Calculated properties

Compound & Case & Theory & Remark & Result \\
\hline
amorphous InGaZnO$_4$ generated with a cooling rate of 3 K/ps & 10 O atoms (those within 4 Å of the defect) at an O vacancy (charge 0; the missing O was bonded to 1 In, 1 Ga and 2 Zn; nearest metals Ga at 1.5 Å, Zn at 1.5 Å, In at 2.2 Å, Zn at 2.5 Å and Zn at 3.6 Å) & r²SCAN & not checked against measurements; a learned potential made the glass & mean O 1s binding energy shift in the initial-state approximation, relative to the same atoms without the defect 0.04 eV \\
amorphous In-Ga-Zn oxide (In:Ga:Zn = 10:1:1) & 14 non-hydroxyl O atoms (those within 4 Å of the defect) at interstitial H (charge +1; as a hydroxyl; nearest metals Zn at 2.2 Å, In at 2.5 Å, In at 2.6 Å, In at 2.7 Å and In at 2.9 Å) & r²SCAN & not checked against measurements; a learned potential made the glass; without the cell's charged background, about 0.2 eV higher per unit of positive charge & mean O 1s binding energy shift in the initial-state approximation, relative to the same atoms without the defect 0.08 eV \\
amorphous indium gallium zinc oxide with an atomic ratio of In:Ga:Zn = 2:1:1 & 13 non-hydroxyl O atoms (those within 4 Å of the defect) at interstitial H (charge +1; as a hydroxyl; nearest metals Zn at 2.6 Å, In at 2.6 Å, In at 2.6 Å, Zn at 3.0 Å and Ga at 3.0 Å) & r²SCAN & not checked against measurements; a learned potential made the glass; without the cell's charged background, about 0.2 eV higher per unit of positive charge & mean O 1s binding energy shift in the initial-state approximation, relative to the same atoms without the defect 0.14 eV \\
amorphous In-Ga-Zn oxide (In:Ga:Zn = 4:2:3) & 96 O atoms, defect-free, quenched sample 2 & r²SCAN & not checked against measurements; a learned potential made the glass & site-averaged O 1s binding energy shift ΔE$_B$ without final-state effects for the 10 atoms with a first coordination shell of 2 In and 1 Ga, relative to the overall O average -0.15 eV; average O 1s binding energy of the 10 atoms bound to 2 In, 1 Ga and 1 Zn relative to that of all O atoms (initial-state approximation) 0.14 eV; site-averaged O 1s binding energy shift ΔE$_B$ without final-state effects for the 5 atoms with a first coordination shell of 2 In and 1 Zn, relative to the overall O average -0.40 eV; site-averaged O 1s binding energy shift ΔE$_B$ without final-state effects for the 13 atoms with a first coordination shell of 2 In and 2 Zn, relative to the overall O average 0.11 eV; O 1s XPS binding energy shift from the all-O average (initial-state approximation, mean of the 4 sites coordinated to 3 In) -0.37 eV; site-averaged O 1s binding energy shift ΔE$_B$ without final-state effects for the 9 atoms with a first coordination shell of 3 In and 1 Zn, relative to the overall O average -0.05 eV \\
amorphous indium gallium zinc oxide with an atomic ratio of In:Ga:Zn = 1:4:1 & 13 O atoms (those within 4 Å of the defect) at an O vacancy holding one H (charge -1; as H on metal; the missing O was bonded to 3 Ga; nearest metals Ga at 1.8 Å, Ga at 2.2 Å, Ga at 2.4 Å, Ga at 2.8 Å and Zn at 3.2 Å) & r²SCAN & not checked against measurements; a learned potential made the glass; it may ionize in a larger cell; metals trap two of the electrons, and in HSE06 such forms are almost never as stable as charge +1; without the cell's charged background, about 0.2 eV higher per unit of positive charge & mean O 1s binding energy shift in the initial-state approximation, relative to the same atoms without the defect -0.19 eV \\
amorphous indium gallium zinc oxide with an atomic ratio of In:Ga:Zn = 5:1:6 & 90 O atoms, defect-free, quenched sample 3 & r²SCAN & not checked against measurements; a learned potential made the glass & site-averaged O 1s binding energy shift ΔE$_B$ without final-state effects for the 3 atoms with a first coordination shell of 1 Ga and 3 Zn, relative to the overall O average 0.34 eV; site-averaged O 1s binding energy shift ΔE$_B$ without final-state effects for the 3 atoms with a first coordination shell of 2 In and 1 Ga, relative to the overall O average 0.02 eV; average O 1s binding energy of the 6 atoms bound to 2 In, 1 Ga and 1 Zn relative to that of all O atoms (initial-state approximation) 0.27 eV; site-averaged O 1s binding energy shift ΔE$_B$ without final-state effects for the 7 atoms with a first coordination shell of 2 In and 1 Zn, relative to the overall O average -0.49 eV; site-averaged O 1s binding energy shift ΔE$_B$ without final-state effects for the 21 atoms with a first coordination shell of 2 In and 2 Zn, relative to the overall O average 0.00 eV; O 1s XPS binding energy shift from the all-O average (initial-state approximation, mean of the 3 sites coordinated to 3 In) -0.19 eV \\